Crystal	Space group	Case	Method	Result
Mo4C3	R3m	-	r2SCAN	DOS within ~0.2 eV of EF 0.515 states/eV per atom
ScNbSn	P4/nmm	-	rev-vdW-DF2	DOS within ~0.2 eV of EF 1.027 states/eV per atom
V2In	I4/mmm	-1% (001) biaxial strain	HSE06	DOS within ~0.2 eV of EF 0.421 states/eV per atom; average vF 5.639 10⁵ m/s; E(ε) − E(0) 3.108 meV atom⁻¹; average in-plane stress (tensile positive) -3.217 GPa
Mo2Ru3Al	P4/mmm	-	r2SCAN	DOS within ~0.2 eV of EF 0.864 states/eV per atom; direction-averaged Drude plasma frequency 6.566 eV; in-plane Drude plasma frequency 7.379 eV; c-axis Drude plasma frequency 4.522 eV; bulk resistivity × MFP, directional mean 6.498 10⁻¹⁶ Ω m²; basal-plane ρλ 5.120 10⁻¹⁶ Ω m²